DFT results

At the HSE06 on r²SCAN geometries level, a Ga atom (neighbours O at 1.88, 1.90, 1.96 and 2.00 Å; H at 1.68 Å; nearest metal In at 2.95 Å; 1.68 Å from the defect) at an O vacancy holding two H (charge +2; as one H on metal and a hydroxyl; the missing O was bonded to 2 In, 1 Ga and 1 Zn; nearest metals Ga at 2.0 Å, In at 2.2 Å, Zn at 2.5 Å, In at 2.5 Å and Zn at 3.2 Å) in glassy InGaZnO₄ (remark: such values missed their lab check; a learned potential made the glass) shows a quadrupole coupling C_Q of ⁷¹Ga of -9.2 MHz and a field-gradient asymmetry η of 0.67.

At the transition-state theory on ωB97M-V//r²SCAN+rVV10 level, tricarbonyl(cycloheptatriene)molybdenum adsorbed on a full inhibitor layer of bis(dimethylamino)dimethylsilane (bound by SiMe2(NMe2)2 + H* → SiC4H12N* + C2H7N; 2.1 per nm²), less one molecule per cell, on a-SiO₂ slab with 4.1 surface OH per nm² (1.45 nm² cell) (remark: not checked against measurements; one patch of a glass that a learned potential made; the reference layer relaxed to a lower form; the slab has a lower form; with estimated vibrations) shows a Arrhenius activation energy of molecular desorption (250 °C) of 0.78 eV, a log10 of the rate constant of molecular desorption in s⁻¹ (150 °C) of 8.7, a log10 of the rate constant of molecular desorption in s⁻¹ (250 °C) of 10.5 and a log10 of the rate constant of molecular desorption in s⁻¹ (350 °C) of 11.7.

At the harmonic transition-state theory on RPBE//rev-vdW-DF2 level, the reaction of adsorbed cyclo[C(CHCH)CH(O)CHCHCHCH] with adsorbed O to adsorbed cyclo[C(CHC)CH(O)CHCHCHCH] and OH on Ru(10-15) shows a log10 of the forward rate constant in s⁻¹ (200 °C, per site at unit coverages) of -1.0, a log10 of the forward rate constant in s⁻¹ (300 °C, per site at unit coverages) of 1.5, a log10 of the forward rate constant in s⁻¹ (400 °C, per site at unit coverages) of 3.2 and a log10 of the backward rate constant in s⁻¹ (300 °C, per site at unit coverages) of -2.6.

According to r²SCAN+rVV10, a gain peak (mostly the antisymmetric Si-H stretch of SiH3 bonded to Ge) in the infrared difference spectrum (after less before, reacting groups only, field normal to the surface, 20 cm-1 line width) of the step Si2H6(g) → SiH3* + SiH3* (at neighbouring atoms of two dimers in one row (bare Ge and bare Ge)) on otherwise H-terminated Si(001)-2×1 (2.4 nm² cell) (remark: not checked against measurements; this method's intensities are noisy on Si and Ge, and weak ones by twofold or more; the product may have lower forms) has an infrared intensity gained (per cell, as that of one line of the same height) of 27 km/mol.

At the r²SCAN+rVV10 level, aminated monoclinic HfO2(001), with 3.8 bridging NH2 and 3.8 bridging OH per nm², after adsorbing 7.6 HF per nm² (1.05 nm² cell) (remark: a rebuilt layer, which a real surface needn't reach; from a provisional projection; the starting surface has a lower form) shows a mean ICOHP of the intact back bonds to Hf before the modification (surface O bonded to 1 H of the added atoms) of -6.40 eV and a mean ICOHP of the intact back bonds to Hf after the modification (surface O bonded to 1 H of the added atoms) of -4.26 eV.

According to r²SCAN+rVV10//rev-vdW-DF2, SiH₂Br on Si-terminated TiSi(210) (b < c < a setting) (remark: the same calculation in rev-vdW-DF2 missed its lab check) has a formation energy (against SiH4(g), HBr(g) and H2(g)) of -2.07 eV.